{"compound": "vacant O site near the interface of orthorhombic-phase Hf0.5Zr0.5O2(100) on amorphous SiO2", "system": "3.0 Å into the amorphous SiO2 from interface 1, at a site bonded to 2 Si", "method": "HSE06", "remark": "one site in one model; a metastable level; this method missed its lab check; includes rebonding", "vertical level above valence band of orthorhombic Hf0.5Zr0.5O2 (charge +1 to +2) [eV]": 0.52, "Franck-Condon relaxation energy in charge state +2 after the vertical transition from +1 [eV]": 2.31, "configuration coordinate displacement ΔQ for the +2/+1 transition [amu^½ Å]": 8.5}
{"compound": "vacant O site near the interface of orthorhombic-phase Hf0.5Zr0.5O2(100) on amorphous Al2O3", "system": "0.0 Å into the amorphous Al2O3 from interface 1, at a site bonded to 2 Al + 1 Hf + 1 Zr", "method": "HSE06", "remark": "one site in one model; one charge is only metastable; the glass itself may hold the carrier; this method missed its lab check; includes rebonding", "vertical level above valence band of orthorhombic Hf0.5Zr0.5O2 (charge -2 to -1) [eV]": 4.74, "Franck-Condon relaxation energy in charge state -1 after the vertical transition from -2 [eV]": 1.00, "configuration coordinate displacement ΔQ for the -1/-2 transition [amu^½ Å]": 4.2}